DFT results

When 6R-PbI2 is calculated with r2SCAN+SOC, the undoped Seebeck coefficient with scattering by density of states (900 K) is -692 μV/K.
When ScPtBi (space group F-43m) is calculated with HSE06+SOC, the undoped Seebeck coefficient with scattering by density of states (300 K) is -49 μV/K, the undoped Seebeck coefficient with scattering by density of states (600 K) is -27 μV/K and the undoped Seebeck coefficient with scattering by density of states (900 K) is -10 μV/K.
We ran r2SCAN+SOC on Ag4Bi3InS8 (space group R-3m, no. 166) (remark: The undoped crystal's own electrons and holes change the coefficient by 10 μV/K or more up to 10²⁰ per cm³ at 300 K, up to 10²¹ at 600 K and up to 10²¹ at 900 K, and the second set's often at heavier doping and lower temperature too. Those values hang on the overlap, and on giving electrons and holes the same relaxation time. r2SCAN can close a real gap. HSE06 gives these bands a gap of 0.06 eV) and found that its undoped Seebeck coefficient with scattering by density of states (300 K) is -85 μV/K, its undoped Seebeck coefficient with scattering by density of states (600 K) is -86 μV/K and its undoped Seebeck coefficient with scattering by density of states (900 K) is -74 μV/K.
We ran r2SCAN+SOC on stannite-type CuZn2InSe4 (remark: The undoped crystal's own electrons and holes change the coefficient by 10 μV/K or more up to 10¹⁸ per cm³ at 600 K and up to 10¹⁹ at 900 K, and the second set's often at heavier doping and lower temperature too. Those values, of which some even have their sign reversed, hang on the gap, and on giving electrons and holes the same relaxation time. r2SCAN usually makes a gap too narrow. HSE06 gives these bands a gap of 1.37 eV) and found that its undoped Seebeck coefficient with scattering by density of states (600 K) is -518 μV/K and its undoped Seebeck coefficient with scattering by density of states (900 K) is -324 μV/K.
When ordered Hg0.25Zn0.75O (space group Pmn2_1, no. 31) is calculated with r2SCAN+SOC (remark: The undoped crystal's own electrons and holes change the coefficient by 10 μV/K or more up to 10¹⁹ per cm³ at 300 K, up to 10²⁰ at 600 K and up to 10²⁰ at 900 K, and the second set's often at heavier doping and lower temperature too. Those values, of which some even have their sign reversed, hang on the gap, and on giving electrons and holes the same relaxation time. r2SCAN usually makes a gap too narrow. HSE06 gives these bands a gap of 1.22 eV), the undoped Seebeck coefficient with scattering by density of states (300 K) is -102 μV/K, the undoped Seebeck coefficient with scattering by density of states (600 K) is -60 μV/K and the undoped Seebeck coefficient with scattering by density of states (900 K) is -49 μV/K.
We ran r2SCAN+SOC on Pt5InP (space group P4/mmm) (remark: The undoped crystal's own electrons and holes change the coefficient by 10 μV/K or more up to 10²⁰ per cm³ at 300 K, up to 10²¹ at 600 K and up to 10²¹ at 900 K, and the second set's often at heavier doping and lower temperature too. Those values, of which some even have their sign reversed, hang on the overlap, and on giving electrons and holes the same relaxation time. r2SCAN can close a real gap. HSE06 gives these bands no gap) and found that its undoped Seebeck coefficient with scattering by density of states (300 K) is -7 μV/K, its undoped Seebeck coefficient with scattering by density of states (600 K) is -2 μV/K and its undoped Seebeck coefficient with scattering by density of states (900 K) is -1 μV/K.
We ran r2SCAN+SOC on CrB-type VB (space group Cmcm, no. 63) (remark: The undoped crystal's own electrons and holes change the coefficient by 10 μV/K or more up to 10²¹ per cm³ at 300 K, up to 10²¹ at 600 K and up to 10²¹ at 900 K, and the second set's often at heavier doping and lower temperature too. Those values, of which some even have their sign reversed, hang on the overlap, and on giving electrons and holes the same relaxation time. r2SCAN can close a real gap. HSE06 gives these bands no gap) and found that its undoped Seebeck coefficient with scattering by density of states (300 K) is -6 μV/K, its undoped Seebeck coefficient with scattering by density of states (600 K) is -8 μV/K and its undoped Seebeck coefficient with scattering by density of states (900 K) is -10 μV/K.
We ran r2SCAN+SOC on BaSn2 (space group P-3m1, no. 164) (remark: The undoped crystal's own electrons and holes change the coefficient by 10 μV/K or more up to 10¹⁹ per cm³ at 300 K, up to 10²⁰ at 600 K and up to 10²⁰ at 900 K, and the second set's often at heavier doping and lower temperature too. Those values, of which some even have their sign reversed, hang on the overlap, and on giving electrons and holes the same relaxation time. r2SCAN can close a real gap. HSE06 gives these bands no gap) and found that its undoped Seebeck coefficient with scattering by density of states (300 K) is 75 μV/K, its undoped Seebeck coefficient with scattering by density of states (600 K) is 68 μV/K and its undoped Seebeck coefficient with scattering by density of states (900 K) is 58 μV/K.
We ran r2SCAN+SOC on ordered InSe0.25S0.75 (space group Pmn2_1, no. 31) (remark: The undoped crystal's own electrons and holes change the coefficient by 10 μV/K or more up to 10¹⁸ per cm³ at 900 K, and the second set's often at heavier doping and lower temperature too. Those values hang on the gap, and on giving electrons and holes the same relaxation time. r2SCAN usually makes a gap too narrow. HSE06 gives these bands a gap of 1.48 eV) and found that its undoped Seebeck coefficient with scattering by density of states (600 K) is -928 μV/K and its undoped Seebeck coefficient with scattering by density of states (900 K) is -633 μV/K.
When SnSe2 (space group R-3m, no. 166) is calculated with r2SCAN+SOC (remark: The undoped crystal's own electrons and holes change the coefficient by 10 μV/K or more up to 10¹⁹ per cm³ at 600 K and up to 10²⁰ at 900 K, and the second set's often at heavier doping and lower temperature too. Those values, of which some even have their sign reversed, hang on the gap, and on giving electrons and holes the same relaxation time. r2SCAN usually makes a gap too narrow. HSE06 gives these bands a gap of 0.95 eV), the undoped Seebeck coefficient with scattering by density of states (300 K) is -974 μV/K, the undoped Seebeck coefficient with scattering by density of states (600 K) is -507 μV/K and the undoped Seebeck coefficient with scattering by density of states (900 K) is -348 μV/K.
We ran HSE06+SOC on SrCaZnSbAs (space group Cmc2_1, no. 36) and found that its undoped Seebeck coefficient with scattering by density of states (600 K) is 161 μV/K and its undoped Seebeck coefficient with scattering by density of states (900 K) is 33 μV/K.
When Cu3VSeS3 (space group R3m, no. 160) is calculated with r2SCAN+SOC (remark: The undoped crystal's own electrons and holes change the coefficient by 10 μV/K or more up to 10¹⁸ per cm³ at 900 K, and the second set's often at heavier doping and lower temperature too. Those values hang on the gap, and on giving electrons and holes the same relaxation time. r2SCAN usually makes a gap too narrow. HSE06 gives these bands a gap of 1.88 eV), the undoped Seebeck coefficient with scattering by density of states (600 K) is 865 μV/K and the undoped Seebeck coefficient with scattering by density of states (900 K) is 610 μV/K.
We ran HSE06+SOC on IrSbTe (space group P2_13, no. 198) and found that its undoped Seebeck coefficient with scattering by density of states (600 K) is -47 μV/K and its undoped Seebeck coefficient with scattering by density of states (900 K) is -108 μV/K.
We ran HSE06+SOC on CaZnAsF (space group P4/nmm) and found that its undoped Seebeck coefficient with scattering by density of states (900 K) is -836 μV/K.
We ran HSE06+SOC on BaCuScTe3 (space group Cmcm) and found that its undoped Seebeck coefficient with scattering by density of states (300 K) is 627 μV/K, its undoped Seebeck coefficient with scattering by density of states (600 K) is 275 μV/K and its undoped Seebeck coefficient with scattering by density of states (900 K) is 151 μV/K.
When InGaAlSb3 (space group Imm2, no. 44) is calculated with r2SCAN+SOC (remark: The undoped crystal's own electrons and holes change the coefficient by 10 μV/K or more up to 10¹⁸ per cm³ at 600 K and up to 10¹⁹ at 900 K, and the second set's often at heavier doping and lower temperature too. Those values, of which some even have their sign reversed, hang on the gap, and on giving electrons and holes the same relaxation time. r2SCAN usually makes a gap too narrow. HSE06 gives these bands a gap of 0.72 eV), the undoped Seebeck coefficient with scattering by density of states (300 K) is -740 μV/K, the undoped Seebeck coefficient with scattering by density of states (600 K) is -376 μV/K and the undoped Seebeck coefficient with scattering by density of states (900 K) is -254 μV/K.
When BaSrGaGeN (space group P2_1/m, no. 11) is calculated with r2SCAN+SOC (remark: The undoped crystal's own electrons and holes change the coefficient by 10 μV/K or more up to 10¹⁹ per cm³ at 300 K, up to 10²⁰ at 600 K and up to 10²⁰ at 900 K, and the second set's often at heavier doping and lower temperature too. Those values hang on the gap, and on giving electrons and holes the same relaxation time. r2SCAN usually makes a gap too narrow. HSE06 gives these bands a gap of 0.37 eV), the undoped Seebeck coefficient with scattering by density of states (300 K) is 138 μV/K, the undoped Seebeck coefficient with scattering by density of states (600 K) is 103 μV/K and the undoped Seebeck coefficient with scattering by density of states (900 K) is 96 μV/K.
When PrAuSn (space group P63mc) is calculated with HSE06, the undoped Seebeck coefficient with scattering by density of states (300 K) is 116 μV/K, the undoped Seebeck coefficient with scattering by density of states (600 K) is 69 μV/K and the undoped Seebeck coefficient with scattering by density of states (900 K) is 50 μV/K.
We ran r2SCAN+SOC on Zr2TiPd4As4 (space group Pm, no. 6) (remark: The undoped crystal's own electrons and holes change the coefficient by 10 μV/K or more up to 10²⁰ per cm³ at 300 K, up to 10²¹ at 600 K and up to 10²¹ at 900 K, and the second set's often at heavier doping and lower temperature too. Those values, of which some even have their sign reversed, hang on the overlap, and on giving electrons and holes the same relaxation time. r2SCAN can close a real gap. HSE06 gives these bands no gap) and found that its undoped Seebeck coefficient with scattering by density of states (300 K) is 16 μV/K, its undoped Seebeck coefficient with scattering by density of states (600 K) is 27 μV/K and its undoped Seebeck coefficient with scattering by density of states (900 K) is 35 μV/K.
We ran r2SCAN+SOC on BaCu2SnSeS3 (space group P1, no. 1) (remark: The undoped crystal's own electrons and holes change the coefficient by 10 μV/K or more up to 10¹⁸ per cm³ at 900 K, and the second set's often at heavier doping and lower temperature too. Those values hang on the gap, and on giving electrons and holes the same relaxation time. r2SCAN usually makes a gap too narrow. HSE06 gives these bands a gap of 1.97 eV) and found that its undoped Seebeck coefficient with scattering by density of states (600 K) is -953 μV/K and its undoped Seebeck coefficient with scattering by density of states (900 K) is -628 μV/K.
We ran HSE06+SOC on Zn2TeSe (space group P-4m2) and found that its undoped Seebeck coefficient with scattering by density of states (900 K) is -954 μV/K.
When Ir3Ge7 (space group Im-3m) is calculated with HSE06+SOC, the undoped Seebeck coefficient with scattering by density of states (300 K) is -35 μV/K, the undoped Seebeck coefficient with scattering by density of states (600 K) is -24 μV/K and the undoped Seebeck coefficient with scattering by density of states (900 K) is -17 μV/K.
We ran r2SCAN+SOC on Cd3ZnO4 (space group Pmn21) (remark: The undoped crystal's own electrons and holes change the coefficient by 10 μV/K or more up to 10¹⁸ per cm³ at 300 K, up to 10¹⁹ at 600 K and up to 10²⁰ at 900 K, and the second set's often at heavier doping and lower temperature too. Those values, of which some even have their sign reversed, hang on the gap, and on giving electrons and holes the same relaxation time. r2SCAN usually makes a gap too narrow. HSE06 gives these bands a gap of 1.29 eV) and found that its undoped Seebeck coefficient with scattering by density of states (300 K) is -369 μV/K, its undoped Seebeck coefficient with scattering by density of states (600 K) is -163 μV/K and its undoped Seebeck coefficient with scattering by density of states (900 K) is -107 μV/K.
When Sr2CdAs2 (space group Cmc2_1, no. 36) is calculated with r2SCAN+SOC (remark: The undoped crystal's own electrons and holes change the coefficient by 10 μV/K or more up to 10¹⁸ per cm³ at 900 K, and the second set's often at heavier doping and lower temperature too. Those values hang on the gap, and on giving electrons and holes the same relaxation time. r2SCAN usually makes a gap too narrow. HSE06 gives these bands a gap of 1.19 eV), the undoped Seebeck coefficient with scattering by density of states (600 K) is -807 μV/K and the undoped Seebeck coefficient with scattering by density of states (900 K) is -547 μV/K.